First-principles data

formula	space group	case	functional	ionization energy [eV]
MnOF	C2/m	(100) facet, F termination above Mn$_{2}$O$_{2}$, from the bulk band edges	r²SCAN+U	7.53
MgBeS2	I-42d	(101) surface, ending in half a plane of S over Mg, from the bulk band edges	HSE	6.97
NaLiCO3	P1	(011) surface, ending in Li over Li and O, from the bulk band edges	HSE	6.28
Bi$_{5}$Ga$_{3}$Cl$_{12}$	R$\bar{3}$c	(0001) facet, Bi termination above 3 Cl, from the bulk band edges	r²SCAN+rVV10	6.56
BaAg2SiSe4	I-42m	(100) surface, ending in 2 Se over BaAg2Si, from the bulk band edges	HSE	5.11
Ag$_{2}$W$_{2}$O$_{7}$	P$\bar{1}$	(010) facet, half a plane of O termination above O, from the bulk band edges	r²SCAN	7.55
Ba$_{2}$Ca$_{2}$BiSbS	I4mm	(112) facet, half a plane of Ca termination above Ba and Bi, from the bulk band edges	HSE	2.88
Cs$_{2}$LiVO$_{4}$	Cmc2$_{1}$	(010) facet, Cs termination above Cs and O, from the bulk band edges	r²SCAN	4.21